Crystal & Symmetry & Functional & Result \\
\hline
WTiMn2O6 & P1, #1 & r2SCAN+U & net spin moment 0.80 μB per atom \\
Pd2Ca2O5 & R-3m, #166 & DFT (r2SCAN) & D_calc 5.04 g/cm^3; signed distance to the hull of all other phases (positive above) 293 meV per atom; cohesion energy 4.48 eV/atom; DOS at the Fermi level 0.44 per eV per atom \\
ZrLu2O5 & C2/c, #15 & DFT (r2SCAN) & atomic volume 13.7 Å³ per atom \\
La2SbO5 & P-1 & r2SCAN+rVV10 & ΔE_f -2.98 eV/atom \\
V3Mg2S5 & C2/c, #15 & hybrid DFT (HSE06) & theoretical smallest direct gap 3.23 eV \\
SnCu6Ni & P63/mmc, #194 & DFT (r2SCAN) & ΔE_f 0.09 eV/atom \\
Cr4Nb2C3 & P4/nmm, #129 & DFT (r2SCAN) & atomic volume 11.7 Å³ per atom \\
LaGeNbSe5 & P21, #4 & r2SCAN+rVV10 & net spin moment 0.00 μB per atom \\
Ca2Bi2AsO12P2Cl & P1, #1 & DFT (r2SCAN) & bulk modulus K 60 GPa \\
PdLaSb & F-43m, #216 & DFT (r2SCAN) & bulk modulus K 83 GPa \\
Ag2TiNbS4 & P63/mmc & r2SCAN+rVV10 & ΔE_f -0.95 eV/atom \\
MgSr3GeP4 & P21/c, #14 & DFT (r2SCAN) & D_calc 3.46 g/cm^3; signed distance to the hull of all other phases (positive above) 52 meV per atom; cohesion energy 3.75 eV/atom \\